Task: estimate the r2SCAN result for orthorhombic La₃Ni (#63) (nonmagnetic calculation).
Answer: theoretical density 6.52 g/cm3, atomisation energy per atom 4.25 eV/atom and DOS at the Fermi level 1.381 per eV per atom

Q: What does r2SCAN give for TaAsO4 (Pna21)?
A: The theoretical density is 6.67 g/cm3, the formation energy with respect to competing phases is 34 meV per atom and the atomisation energy per atom is 6.00 eV/atom.

Experimentally, CuNb2O6 (phase not stated) has a density of 5.6 g/cm³.
Task: estimate the r2SCAN+U result for orthorhombic copper niobate (#71).
Answer: theoretical density 5.38 g/cm3

Q: What does r2SCAN give for CsRhAuGe2 (F222)?
A: The theoretical density is 7.31 g/cm3, the atomisation energy per atom is 3.71 eV/atom and the DOS at the Fermi level is 0.317 per eV per atom.

Task: estimate the r2SCAN result for rhombohedral Co₅Ga₄As₂ (#166).
Answer: theoretical density 7.61 g/cm3, formation energy with respect to competing phases 162 meV per atom, atomisation energy per atom 3.77 eV/atom and DOS at the Fermi level 0.35 per eV per atom

Q: What does r2SCAN give for Nb3Ni8Pd (I4/mmm)?
A: The theoretical density is 9.50 g/cm3, the formation energy with respect to competing phases is 39 meV per atom, the atomisation energy per atom is 5.31 eV/atom and the DOS at the Fermi level is 0.40 per eV per atom.

Task: estimate the r2SCAN+U result for Fe2CrV3O12 (P-1).
Answer: theoretical density 3.67 g/cm3 and formation energy with respect to competing phases 2 meV per atom

Q: What does r2SCAN give for BaHf4N6 (P2/m)?
A: The theoretical density is 9.36 g/cm3, the formation energy with respect to competing phases is -13 meV per atom and the atomisation energy per atom is 6.89 eV/atom.

Q: What does r2SCAN+rVV10 give for tetragonal ordered Sn₀.₁Si₀.₉ (#119)?
A: The theoretical density is 2.90 g/cm3, the formation energy with respect to competing phases is 60 meV per atom and the atomisation energy per atom is 4.62 eV/atom.

Q: What does r2SCAN give for TiGeSb (P4/nmm)?
A: The theoretical density is 7.13 g/cm3, the formation energy with respect to competing phases is -3 meV per atom, the atomisation energy per atom is 4.15 eV/atom and the DOS at the Fermi level is 0.41 per eV per atom.

Q: What does LDA give for tetragonal Zr₂GeAsSeS (#115)?
A: The theoretical density is 6.86 g/cm3, the formation energy with respect to competing phases is 35 meV per atom and the DOS at the Fermi level is 0.27 per eV per atom.

In experiments on GeSe (Pnma), the density is 5.6 g/cm³ and the cohesive energy is 642 kJ/mol (heats of formation).
Q: What does r2SCAN+rVV10 give for rhombohedral germanium selenide (#166)?
A: The theoretical density is 5.30 g/cm3 and the atomisation energy per atom is 3.62 eV/atom.